DFT results

r2SCAN predicts that NbRuGe [P-62m, no. 189] has an interband ε2 (0.5 eV) of 68, an interband ε2 (0.75 eV) of 57, an interband ε2 (1 eV) of 37, an interband ε2 (1.25 eV) of 29, an interband ε2 (1.5 eV) of 28 and an interband ε2 (2 eV) of 34. r2SCAN predicts that V5Mo4Mn [P4/mmm, no. 123] has an interband ε2 (3 eV) of 23 and an interband ε2 (5 eV) of 14. r2SCAN predicts that Sc4Pt2Zn5 [P2/m, no. 10] has an interband ε2 (0.5 eV) of 127, an interband ε2 (0.75 eV) of 64, an interband ε2 (1 eV) of 37, an interband ε2 (1.25 eV) of 28, an interband ε2 (1.5 eV) of 21 and an interband ε2 (2 eV) of 12. r2SCAN gives YCoAl3 [Pnma, no. 62] an interband ε2 (3 eV) of 15 and an interband ε2 (5 eV) of 9.4.